Simulation summary

Compound & Symmetry & System & Method & Remark & Result \\
\hline
Ce-substituted Pca2₁ HfO2, 6.25% of cation sites & - & (001) film biaxially strained by +1%, one Hf30Ce2O64 SQS, P reversal in 32 f.u., lowest path found, path unconstrained & DFT-LDA & not checked against measurements; its saddle is one of uniform reversal & polarization reversal barrier 38.4 meV per formula unit \\
α-quartz SiO2(10-10) with 7.6 vicinal silanols per nm² & - & In atom (bonded to 3 C, and to O of the surface) of intact adsorbed InMe3, at a coverage of 0.76/nm² & r²SCAN ΔSCF on r²SCAN+rVV10 geometries & not checked against measurements & indium 3d5/2 core-electron binding energy relative to that of In bonded to 3 C in an isolated In(CH₃)₃ molecule -0.94 eV; initial-state effect on the In 3d5/2 BE shift, referenced to In with 3 C neighbours in gas-phase trimethylindium -0.19 eV; final-state (screening) contribution to the In 3d5/2 core-level shift relative to In bonded to 3 C in gaseous InMe3 -0.75 eV \\
Si0.5Ge0.5(100), with OH on each dimer's Si and H on its Ge, on alternate sides of the row & - & etch step (*GeH)(*Si)2Si(OH) + HCl(g) → (*GeH)(*Si)SiCl(OH) + *SiH (HCl breaking the Si-Si back bond), at a site where one Si atom starts bonded to O at 1.66, Si at 2.35, Si at 2.37, Ge at 2.47 Å, 1.22 nm² cell & RPBE//r²SCAN+rVV10 & r2SCAN+rVV10 missed its lab check on barriers; a lower path may exist; one random arrangement of the alloy & Ea from the adsorbed state 1.79 eV; energy of the TS referenced to the separated reactants 1.66 eV; reverse activation energy 1.72 eV \\
Mo1 Si2 & I4/mmm & isolated 2.94 nm thick (110) slab, thickness: 13 atomic layers, top-side adsorbate: ordered O at 5.6 atoms/nm², temperature: 300 K, transport direction: [1-10] & PBEsol on rescaled r²SCAN geometries & not checked against measurements & ballistic conductance per unit width G/W 7.75 G₀/nm; ballistic conductance per unit cross-sectional area 0.204 ×10¹⁵ S/m²; Sharvin conductance per unit area relative to the bulk value 1.68; σ/σ_bulk (same constant τ) 1.11; ballistic conductance normalized to the clean-film value in the same crystallographic direction 0.837 \\